Simulation summary

crystal, symmetry, theory, remark, E_form [eV atom⁻¹]
PTaO4, #65, r2SCAN meta-GGA, -, -2.12
In3AlO6, R3, GGA-PBE, -, -1.87
IrCu2, #139, r2SCAN meta-GGA, doubtful: it includes the strain energy of another functional's geometry, 0.14
CuBiSeCl2, #63, MACE-MPA-0+D3(BJ) (machine-learned potential), -, -0.68
RuCoIr2Si8, #10, r2SCAN meta-GGA, doubtful: it includes the strain energy of another functional's geometry, -0.41
HgZnCrO4, P4322, PBE+U, -, -1.49
TaWS4, P-6m2, revPBE, doubtful: it includes the strain energy of another functional's geometry, -0.81
Pd2ZnBi, #225, PET-OMAD-S (machine-learned potential), -, -0.27
Cd3PAs, #187, PET-OMAD-S (machine-learned potential), -, 0.03
Mn2FeVO6, #2, PBE+U, -, -2.02
CdMg3S2Se2, #35, GGA-PBEsol, -, -1.13
Zn4Se3Te, P3m1, r2SCAN meta-GGA, -, -0.75
Ag2GaAlO4, P-6m2, MACE-MPA-0+D3(BJ) (machine-learned potential), -, -1.77
MoReS4, #164, BLYP, doubtful: it includes the strain energy of another functional's geometry, -0.46
RbAg7Co2O6, #12, PBE+U, -, -0.58
LaLuCu2O4, #12, SevenNet-0 (machine-learned potential), -, -2.40